[rev-vdW-DF2] MgCp2 adsorbed on bare Ru(0001), coverage 0.99 per nm², intact (remark: partly dissociated, with a bond stretched by over 18%): shortest adsorbate–surface Mg–Ru distance = 2.60 angstrom